Simulation summary

* YBS3 in C2/m, +2.25% biaxial strain in the (001) plane, other dimensions held: r2SCAN meta-GGA frequency of the lowest Γ-point optical mode (negative values denote imaginary frequencies) 97.96 1/cm
* Sn2YIn in P4/mmm: PET-MAD-S 1.6 (machine-learned potential) frequency of the lowest Γ-point optical mode (negative values denote imaginary frequencies) 52.64 1/cm
* Zn3HgSe2Te2 in P3m1, +1.5% uniaxial strain along [11-20]: DFT (PBEsol) frequency of the lowest Γ-point optical mode (negative values denote imaginary frequencies) 20.83 1/cm
* Ru3V2Zr in P4/mmm: DFT (PBEsol) frequency of the lowest Γ-point optical mode (negative values denote imaginary frequencies) 91.50 1/cm, ρph(300 K) in the ab plane 36.65 micro-ohm cm, c-axis ρe-ph at room temperature 69.18 micro-ohm cm, electron-phonon coupling constant λ 0.790, average distance an electron travels between collisions at room temperature 3.353 nm
* TaTi2ScO8 in I-4m2: r2SCAN meta-GGA frequency of the lowest Γ-point optical mode (negative values denote imaginary frequencies) 103.7 1/cm
* AlGa2NP2 in P3m1: r2SCAN meta-GGA frequency of the lowest Γ-point optical mode (negative values denote imaginary frequencies) 81.92 1/cm
* CaRh2TlSn in I4mm, at 5 GPa: SevenNet-0 (machine-learned potential) (remark: doubtful: it relaxed to a cell whose proportions differ from the given one's by over 8%) frequency of the lowest Γ-point optical mode (negative values denote imaginary frequencies) 63.89 1/cm
* In6As5N in P31m: CHGNet 0.3.0+D3(BJ) (machine-learned potential) frequency of the lowest Γ-point optical mode (negative values denote imaginary frequencies) 17.26 1/cm
* Ga5AlN2P4 in P3m1, +0.8% biaxial strain in the (11-20) plane: r2SCAN meta-GGA frequency of the lowest Γ-point optical mode (negative values denote imaginary frequencies) 53.33 1/cm
* V3WZr2 in R-3m: HSE06 hybrid DFT frequency of the lowest Γ-point optical mode (negative values denote imaginary frequencies) 134.8 1/cm
* GaSc3LaN5 in R3m: PET-OMat-S (machine-learned potential) frequency of the lowest Γ-point optical mode (negative values denote imaginary frequencies) 59.34 1/cm, κl,avg (300 K) 2.328 W/(m K), 300 K lattice thermal conductivity (LTC) transverse to the c axis 2.803 W/(m K), phonon thermal conductivity along the c-axis at room temperature 1.379 W/(m K), lattice thermal conductivity (κxx + κyy + κzz)/3 at room temperature with one isotope per element 2.329 W/(m K)
* CdSiN2 in I-42d, at 4 GPa: PET-OMAD-S+D3(BJ) (machine-learned potential) frequency of the lowest Γ-point optical mode (negative values denote imaginary frequencies) 104.2 1/cm, κl,avg (300 K) 27.74 W/(m K), 300 K lattice thermal conductivity (LTC) transverse to the c axis 29.17 W/(m K), phonon thermal conductivity along the c-axis at room temperature 24.87 W/(m K), lattice thermal conductivity (κxx + κyy + κzz)/3 at room temperature with one isotope per element 29.54 W/(m K)
* Al3As2Sb in I-4m2: HSE06 hybrid DFT frequency of the lowest Γ-point optical mode (negative values denote imaginary frequencies) 76.64 1/cm
* In4HgSb4S in R3m, +2% uniaxial strain along [1-100], other dimensions held: DFT (PBEsol) frequency of the lowest Γ-point optical mode (negative values denote imaginary frequencies) 13.98 1/cm
* RhK2O2F in P-3m1: PET-OMat-S (machine-learned potential) frequency of the lowest Γ-point optical mode (negative values denote imaginary frequencies) 94.54 1/cm, κl,avg (300 K) 8.144 W/(m K), 300 K lattice thermal conductivity (LTC) transverse to the c axis 10.13 W/(m K), phonon thermal conductivity along the c-axis at room temperature 4.163 W/(m K), lattice thermal conductivity (κxx + κyy + κzz)/3 at room temperature with one isotope per element 8.226 W/(m K)
* Cu2PS4 in I-42m, -1.2% biaxial strain in the (001) plane: DFT (PBEsol) frequency of the lowest Γ-point optical mode (negative values denote imaginary frequencies) 96.91 1/cm
* epsilon-FeSi-type NiSi: WC frequency of the lowest Γ-point optical mode (negative values denote imaginary frequencies) 122.6 1/cm
* BaCdW2O8 in I-4m2: HSE06 hybrid DFT frequency of the lowest Γ-point optical mode (negative values denote imaginary frequencies) -114.9 1/cm
* Cu2CaSi2N in I4/mmm: DFT-LDA frequency of the lowest Γ-point optical mode (negative values denote imaginary frequencies) 119.9 1/cm
* RhInLi2O4 in P2/m: HSE06 hybrid DFT frequency of the lowest Γ-point optical mode (negative values denote imaginary frequencies) -81.74 1/cm
* Ti4Co7Ni in P2/m, at 5 GPa: EAM (force field) frequency of the lowest Γ-point optical mode (negative values denote imaginary frequencies) 68.53 1/cm
* Sc2SrSe4 in Fd-3m, on the lattice of SrLu2Se4: DFT (PBEsol) frequency of the lowest Γ-point optical mode (negative values denote imaginary frequencies) 60.93 1/cm, ε∞ (isotropic average) 6.661, orientationally averaged refractive index in the long-wavelength limit 2.581, ne − no 0.000
* AgHg2GaTe4 in I-42m, -1.2% biaxial strain in the (001) plane: PET-OMAD-S+D3(BJ) (machine-learned potential) frequency of the lowest Γ-point optical mode (negative values denote imaginary frequencies) 14.18 1/cm
* fluorite-type NiSi2, +2.25% biaxial strain in the (110) plane: r2SCAN meta-GGA frequency of the lowest Γ-point optical mode (negative values denote imaginary frequencies) 281.7 1/cm